Calculations on an O atom (bonded to 2 Ga and 1 Zn at 1.81 to 2.02 Å) in a-InGaZnO4 obtained at a quenching rate of 270 K ps⁻¹ (defect-free quenched configuration #3) with HSE06 on r2SCAN geometries (remark: such values missed their lab check; a learned potential made the glass) yield a ¹⁷O C_Q of 5.50 MHz.